{"formula": "RuTi3", "sg": "#63", "case": "(010) surface, 13.3 Å thin film", "xc": "r²SCAN", "electronic DOS in a window of about ±0.2 eV centered on the Fermi energy [states/eV per atom]": 0.932}
{"formula": "Sn3AsTe2", "sg": "#12", "case": "(001) surface, 19.7 Å thin film", "xc": "vdW-DF3-opt1", "electronic DOS in a window of about ±0.2 eV centered on the Fermi energy [states/eV per atom]": 0.440}
{"formula": "Sr3BiS4", "sg": "I4/mmm", "case": "(100) surface, 15.0 Å film", "xc": "MS0", "electronic DOS in a window of about ±0.2 eV centered on the Fermi energy [states/eV per atom]": 0.117}
{"formula": "Rh4Zn3Sb", "sg": "I4/mmm", "xc": "MS0", "electronic DOS in a window of about ±0.2 eV centered on the Fermi energy [states/eV per atom]": 0.213}
{"formula": "Al4AuPd", "sg": "#123", "case": "(101) surface, 6.9 Å thin film", "xc": "HSE", "electronic DOS in a window of about ±0.2 eV centered on the Fermi energy [states/eV per atom]": 0.441}
{"formula": "Al4CuCo3", "sg": "#10", "case": "(110) surface, 11.5 Å thin film", "xc": "AM05", "electronic DOS in a window of about ±0.2 eV centered on the Fermi energy [states/eV per atom]": 0.629}
{"formula": "SrIr2As2", "sg": "I4/mmm", "case": "(100) surface, 6.1 Å film", "xc": "GGA-PBEsol", "electronic DOS in a window of about ±0.2 eV centered on the Fermi energy [states/eV per atom]": 0.544}
{"formula": "Al5Ni2PtCo2", "sg": "#123", "case": "(110) surface, 8.0 Å thin film", "xc": "GGA-PBEsol", "electronic DOS in a window of about ±0.2 eV centered on the Fermi energy [states/eV per atom]": 0.562}
{"formula": "Ta2CSb2", "sg": "#166", "xc": "r²SCAN+D3(BJ)", "electronic DOS in a window of about ±0.2 eV centered on the Fermi energy [states/eV per atom]": 0.421}
{"formula": "ZnSc2Mg", "sg": "#99", "case": "(110) surface, 11.1 Å thin film", "xc": "GGA-PBEsol", "electronic DOS in a window of about ±0.2 eV centered on the Fermi energy [states/eV per atom]": 1.207}
{"formula": "Ce2Ni2Sn", "sg": "Immm", "case": "(010) surface, 8.6 Å film", "xc": "r²SCAN", "electronic DOS in a window of about ±0.2 eV centered on the Fermi energy [states/eV per atom]": 1.136, "electron spin polarization in an energy window around E_F [%]": 65.80, "maximum spin magnetic moment on a single atom [μB]": 0.931}
{"formula": "ZnRh4Hf2Sc", "sg": "#166", "case": "(10-10) surface, 6.4 Å thin film", "xc": "GGA-PBEsol", "electronic DOS in a window of about ±0.2 eV centered on the Fermi energy [states/eV per atom]": 0.606}
{"formula": "Al4Pt2Mn", "sg": "#166", "xc": "PBEsol+SOC", "electronic DOS in a window of about ±0.2 eV centered on the Fermi energy [states/eV per atom]": 0.684, "maximum spin magnetic moment on a single atom [μB]": 2.045, "magnitude of the largest atomic orbital magnetic moment [μB]": 0.055}
{"formula": "RhIr4", "sg": "#87", "case": "(110) surface, 8.5 Å thin film", "xc": "optB88-vdW", "electronic DOS in a window of about ±0.2 eV centered on the Fermi energy [states/eV per atom]": 1.379}
{"formula": "SnCuCa", "sg": "#129", "case": "(100) surface, 6.7 Å thin film", "xc": "SOGGA", "remark": "doubtful", "electronic DOS in a window of about ±0.2 eV centered on the Fermi energy [states/eV per atom]": 0.602}
{"formula": "MoWNb2C4", "sg": "#156", "case": "(11-20) surface, 7.4 Å thin film", "xc": "r²SCAN", "electronic DOS in a window of about ±0.2 eV centered on the Fermi energy [states/eV per atom]": 0.523}
{"formula": "PtAuCuIn", "sg": "I-4m2", "case": "(100) surface, 6.0 Å film", "xc": "GGA-PBEsol", "remark": "doubtful", "electronic DOS in a window of about ±0.2 eV centered on the Fermi energy [states/eV per atom]": 0.444}
{"formula": "TiTe5", "sg": "#63", "case": "2D slab, layer count 2", "xc": "optB86b-vdW", "electronic DOS in a window of about ±0.2 eV centered on the Fermi energy [states/eV per atom]": 0.140}
{"formula": "SnPd7P2", "sg": "#69", "case": "(110) surface, 5.9 Å thin film", "xc": "AM05", "electronic DOS in a window of about ±0.2 eV centered on the Fermi energy [states/eV per atom]": 0.460}
{"formula": "Al6Cu3Ir", "sg": "#156", "xc": "r²SCAN+SOC", "electronic DOS in a window of about ±0.2 eV centered on the Fermi energy [states/eV per atom]": 0.161}
{"formula": "TaSeTe", "sg": "#156", "case": "2D slab, layer count 4", "xc": "LDA", "electronic DOS in a window of about ±0.2 eV centered on the Fermi energy [states/eV per atom]": 0.659}
{"formula": "Pt2Sc2Mg", "sg": "#127", "xc": "HSE", "remark": "doubtful", "electronic DOS in a window of about ±0.2 eV centered on the Fermi energy [states/eV per atom]": 0.517}
{"formula": "Sc2HfPd3Ge3", "sg": "Amm2", "case": "(010) surface, 11.6 Å film", "xc": "vdW-DF3-opt2", "electronic DOS in a window of about ±0.2 eV centered on the Fermi energy [states/eV per atom]": 0.537}
{"formula": "AlAg5La6", "case": "slab cut parallel to the (010) plane, ≈8-Å-thick layer, film plane {110} in the underlying cubic frame, outermost Ag exchanged for Mg", "xc": "r²SCAN", "remark": "doubtful", "electronic DOS in a window of about ±0.2 eV centered on the Fermi energy [states/eV per atom]": 1.151}
{"formula": "CrAl3", "sg": "P63/mmc", "case": "(0001) surface, 6.8 Å film", "xc": "LDA", "electronic DOS in a window of about ±0.2 eV centered on the Fermi energy [states/eV per atom]": 0.612, "electron spin polarization in an energy window around E_F [%]": 39.74, "maximum spin magnetic moment on a single atom [μB]": 1.785, "E_MCA (positive: easy axis, negative: easy plane) [meV atom⁻¹]": 0.023, "MCA energy per film area (positive: easy axis, negative: easy plane) [mJ/m²]": 0.175, "orbital moment of the most magnetic element [μB]": -0.002}
{"formula": "RhRuTe4", "sg": "#14", "case": "(010) surface, 12.8 Å thin film", "xc": "r²SCAN", "electronic DOS in a window of about ±0.2 eV centered on the Fermi energy [states/eV per atom]": 0.449}
{"formula": "InNiPdY", "case": "slab cut parallel to the (110) plane, thickness ~9 Å, Sn replacing the outermost In atoms", "xc": "GGA-PBEsol", "electronic DOS in a window of about ±0.2 eV centered on the Fermi energy [states/eV per atom]": 0.632}
{"formula": "CoFe2Mn", "sg": "#187", "case": "(11-20) surface, 7.3 Å thin film", "xc": "r²SCAN", "electronic DOS in a window of about ±0.2 eV centered on the Fermi energy [states/eV per atom]": 0.705, "electron spin polarization in an energy window around E_F [%]": -64.81, "maximum spin magnetic moment on a single atom [μB]": 4.221}
{"formula": "CoCeSb2", "sg": "#129", "xc": "GGA-PBEsol", "electronic DOS in a window of about ±0.2 eV centered on the Fermi energy [states/eV per atom]": 1.000, "electron spin polarization in an energy window around E_F [%]": -9.26, "maximum spin magnetic moment on a single atom [μB]": 1.019}
{"formula": "Nb2HfSi2", "case": "slab cut parallel to the (100) plane, ~10 Å thick, indexed on the ordered crystal's axes", "xc": "LDA", "electronic DOS in a window of about ±0.2 eV centered on the Fermi energy [states/eV per atom]": 0.786}
{"formula": "Cr4V5", "sg": "#139", "xc": "r²SCAN-L", "electronic DOS in a window of about ±0.2 eV centered on the Fermi energy [states/eV per atom]": 1.005}
{"formula": "AsTe2", "sg": "#164", "case": "(11-20) surface, 14.5 Å thin film", "xc": "HISS", "electronic DOS in a window of about ±0.2 eV centered on the Fermi energy [states/eV per atom]": 0.424}